| Crystal | Case | Functional | Remark | ⁶⁷Zn NQCC (C_Q) [MHz] |
|---|---|---|---|---|
| amorphous InGaZnO4 (a-InGaZnO4) | Zn atom (bonded to 5 O; 2.47 Å from the defect) at an O vacancy (charge +2; the missing O was bonded to 1 In, 1 Ga and 2 Zn; nearest metals Zn at 1.9 Å, Ga at 2.4 Å, Zn at 2.5 Å, In at 2.6 Å and Ga at 3.4 Å) | LAK on r2SCAN geometries | such values missed their lab check; a learned potential made the glass; includes a lasting rearrangement of the glass | 11.3 |